Simulation summary

Formula, Symmetry, System, Method, Remark, Result, measured
Ag, -, -, LDA, -, density of states within about 0.2 eV of the Fermi level 0.257 states/eV per atom; mean Fermi velocity 14.35 10⁵ m/s, -
PtNiGe2, "Pmc21, No. 26", +1.2% biaxial strain in the (001) plane, PBE, -, volume 15 Å³/atom, -
WMoS4, -, sheet, SCAN, -, ionization energy 6.1 eV, -
3R-MoS2, R3m, -1% biaxial strain in the (0001) plane, HSE06@PBE, -, computed smallest direct gap 2.427 eV, -
HfWSi4, "Amm2, No. 38", -, r²SCAN, -, formation energy -0.2 eV/atom, -
TiWCo4, F-43m, +1.5% biaxial strain in the (111) plane, MACE-MPA-0 (machine-learned potential), -, volume 12 Å³/atom, -
Al2PBi, "P3m1, No. 156", +1.6% biaxial strain in the (11-20) plane, SevenNet-0 (machine-learned potential), -, "energy relative to the unstrained cell 3.336 meV/atom; mean in-plane stress, positive in tension 1.279 GPa", -
AgAl, "R-3m, No. 166", started as CuPt type, PET-MAD-S 1.6 (machine-learned potential), -, formation energy 0.0 eV/atom, -
SnSi7C8, "R3m, No. 160", -0.5% biaxial strain in the (0001) plane, PBE, -, "hole mass (harmonic mean over directions) 0.620 m_e; energy relative to the unstrained cell 0.946 meV/atom; mean in-plane stress, positive in tension -2.645 GPa", -
B1 ZnO, -, -, PBEsol, -, lattice constant a 4.274 Å; density 6.923 g/cm³; mean distance to the nearest neighbour 2.137 Å; shortest distance from O to its first shell of neighbours 2.137 Å; longest distance from O to its first shell of neighbours 2.137 Å, "a = 4.28 Å (rock salt, high-pressure allotrope), density 6.91 g/cm³ (rock salt)"
LaGdO3, "P3m1, No. 156", -, HSE06, -, largest spin moment on one atom 6.847 μB, -
La2Bi, I4/mmm, -, PBE, -, density of states within about 0.2 eV of the Fermi level 1.326 states/eV per atom, -
cubic CsPbCl3, "Pm-3m, No. 221", -, PBE+D3(BJ), -, Poisson's ratio (Hill average) 0.309; longitudinal speed of sound in a polycrystal 3.081 km/s; transverse speed of sound in a polycrystal 1.618 km/s; elastic Debye temperature 161.6 K, "Poisson's ratio 0.373 (cubic perovskite, 323 K, Hill average of single-crystal constants, pulse ultrasonic elastic constants), longitudinal speed of sound 2.594 km/s (cubic perovskite, single crystal, 323 K, isotropic Hill average from single-crystal elastic constants, ultrasonic pulse), transverse speed of sound 1.166 km/s (cubic perovskite, 323 K, isotropic Hill average from single-crystal constants, pulse ultrasonic elastic constants), Debye temperature 119 K (cubic perovskite, 323 K, from elastic constants, from Hill average velocities, pulse ultrasonic elastic constants)"
Si5Ge2Sn3, "R3m, No. 160", at 1.5 GPa, LDA, -, computed band gap 0.0 eV, -
Ca2ZrTiO6, "P4/mmm, No. 123", -, r²SCAN+rVV10, -, shear modulus (Hill average) 102.2 GPa; Young's modulus (Hill average) 258.6 GPa; elastic constant C11 315.9 GPa; elastic constant C12 148.7 GPa; elastic constant C13 89.24 GPa, -
Mg6SiSnGe, "Imm2, No. 44", +0.8% biaxial strain in the (010) plane, PBE, -, "energy relative to the unstrained cell 0.777 meV/atom; mean in-plane stress, positive in tension 0.842 GPa", -
YInAlN3, "P21, No. 4", -, mBJ, doubtful, hole mass (harmonic mean over directions) 2.056 m_e, -
TaNb, Pm-3m, -, MACE-MPA-0 (machine-learned potential), -, bulk modulus 174 GPa, -
SnMoS4, "P3m1, No. 156", -, AM05, -, density of states within about 0.2 eV of the Fermi level 0.225 states/eV per atom, -
rock-salt ScP, "Fm-3m, No. 225", -, r²SCAN, without LO-TO splitting, highest zone-center phonon frequency 300 cm-1, -
Li4AsH, I41/a, -1.5% uniaxial strain along [001], r²SCAN+D3(BJ)-ATM, -, volume 15 Å³/atom, -
MoSn, "P213, No. 198", -, r²SCAN, -, computed band gap 0.0 eV, -
NaBiTeSe, "P3m1, No. 156", P3m1 order with 67% unlike pairs, MACE-MPA-0 (machine-learned potential), -, energy relative to the P3m1 order with 33% unlike pairs -16.70 meV/atom, -
Ta2Mo2Ge3Si5, "Amm2, No. 38", -, AM05, -, computed band gap 0.0 eV, -
Ba3ZrTi2O9, "Pmm2, No. 25", at 8 GPa, rigid-ion Morse (force field), doubtful, volume 13 Å³/atom, -
InGa5N6, "Cm, No. 8", -, PBEsol, -, volume 12 Å³/atom, -
AuSbTe2, R3m, -, PBEsol, -, density of states within about 0.2 eV of the Fermi level 0.573 states/eV per atom; mean Fermi velocity 8.671 10⁵ m/s, -
Pb2HgS3, "P3m1, No. 156", -, HSE06@PBE, -, computed smallest direct gap 1.327 eV, -
CeCuSnH, "P-3m1, No. 164", -, PBE, -, bulk modulus 76 GPa, -
Bi2AlN3, "P-3m1, No. 164", at 3 GPa, SevenNet-l3i5 (machine-learned potential), without LO-TO splitting, highest zone-center phonon frequency 674 cm-1, -
Re3Sb2S3, P-62m, -, PBE, -, density of states within about 0.2 eV of the Fermi level 0.589 states/eV per atom, -
SiSn, "Iba2, No. 45", -, rSCAN, -, density of states within about 0.2 eV of the Fermi level 0.160 states/eV per atom, -